Compound & Case & Method & Maximum eigenvalue of the atom's 3×3 on-site Hessian block (all other atoms frozen) [eV/Å²] & on-site force constant along the intermediate principal axis (all other atoms fixed) [eV/Å²] & Self-force constant along the softest principal axis with the rest of the lattice frozen [eV/Å²] \\
\hline
corundum (Al$_2$O$_3$) & complex of N substituting for O and N substituting for O, charge 0, C1 symmetry, atom: one of the defect's two N, with 1 N and 4 Al as neighbours & DFT (r2SCAN) & 29.7 & 21.6 & 11.5 \\